Calculated properties

When the (110) face of Ni₃CoFe [I4mm] (6.9 Å thin film) is calculated with DFT-HSE06 (remark: doubtful: it includes the strain energy of another functional's geometry), the surface formation energy is 1.48 J m-2.